First-principles data

Q: What does DD-RSH-CAM with spin-orbit coupling give for tetragonal Zn$_{2}$GeS$_{4}$ [I-42m, No. 121]?
A: The calculated bandgap is 4.25 eV.

Task: estimate the r2SCAN+rVV10 result for monoclinic KAlTe$_{2}$ [C2/c, No. 15].
Answer: volumetric mass density 3.79 g/cm^3, ΔE vs. competing phases 10 meV/atom and cohesive energy per atom 3.36 eV per atom

Task: estimate the DFT-r2SCAN result for the (001) surface of La17Sc6SbO36 [P1].
Answer: surface energy γ 0.91 J m⁻²

Q: What does r2SCAN+rVV10 give for orthorhombic La$_{2}$SnSb [Cmcm, No. 63]?
A: The net spin moment is 0.00 μB per atom.

Q: What does the study of adsorption in HSE06+D4 (starting from r2SCAN's structures) give for the (01-12) facet of trigonal MgCd$_{2}$O$_{3}$ [P-3m1, No. 164] (remark: at this coverage)?
A: The energy of adsorption of hydrogen from D4-corrected HSE06 is -0.179 eV.

Q: What does the study of adsorption in HSE06+D4 (starting from r2SCAN's structures) give for the (100) surface of NiO [Fm-3m] (slab: large)?
A: The ΔE$_{ads}$(OH) at the HSE06-D4 level is 1.828 eV.

Task: estimate the DFT-r2SCAN result for triclinic Lu$_{17}$Al$_{6}$OsO$_{36}$ [P1, No. 1].
Answer: shear modulus G 77 GPa and Young's modulus (Y) 202 GPa

Q: What does DFT-r2SCAN give for tetragonal ThGeTe [I4/mmm, No. 139]?
A: The formation enthalpy is -1.13 eV per atom.

Q: What does a search for hops corrected in HSE06 (with a learned potential, which alone relaxed some or all structures) give for ZnMnTi2O6 [R3]?
A: The HSE06 migration barrier of interstitial Cu along the lowest-energy path is 0.402 eV.

Q: What does DFT-r2SCAN give for an interstitial nickel atom in tetragonal Sr$_{2}$Pt$_{4}$Si$_{2}$As [I-4m2, No. 119]?
A: The interstitial nickel binding energy is -0.71 eV, the excess volume of the cell with one added Ni atom over the pristine cell is 18.9 Å³ and the change in total magnetization of the cell upon insertion of one Ni atom is 1.06 Bohr magnetons.

Task: estimate the the study of adsorption in HSE06+D4 (starting from r2SCAN's structures) result for the (110) surface of NbV3O8 [Cm].
Answer: ΔE$_{ads}$(OH) at the HSE06-D4 level -0.73 eV

Q: What does DFT-r2SCAN give for tetragonal Sc$_{20}$O$_{19}$ [I4/m, No. 87]?
A: The bulk elastic modulus is 180 GPa.

Task: estimate the r2SCAN+U result for an oxygen self-interstitial in triclinic Fe$_{9}$O$_{10}$ [P-1, No. 2].
Answer: excess volume of the cell with one added O atom over the pristine cell 19.7 Å³, change in total magnetization of the cell upon insertion of one O atom 0.00 Bohr magnetons and magnitude of ΔV on incorporation of one O atom 19.72 Å³

Task: estimate the DFT-r2SCAN result for hexagonal Zr$_{2}$AlN [P6$_{3}$/mmc, No. 194].
Answer: volumetric mass density 5.66 g/cm^3, ΔE vs. competing phases 58 meV/atom, cohesive energy per atom 6.14 eV per atom and DOS(E$_{F}$) 0.37 per eV per atom

Q: What does DFT-r2SCAN give for the (201) surface of Mg2Pt5Ge [Pbam] (remark: on (201), nearest to Pt)?
A: The dissociative adsorption barrier of gas-phase H$_{2}$ (r2SCAN) is 0.009 eV.

Task: estimate the DFT-r2SCAN result for an interstitial selenium atom in triclinic Hf$_{11}$N$_{12}$ [P-1, No. 2].
Answer: interstitial selenium binding energy -4.39 eV, excess volume of the cell with one added Se atom over the pristine cell 14.4 Å³ and change in total magnetization of the cell upon insertion of one Se atom 0.00 Bohr magnetons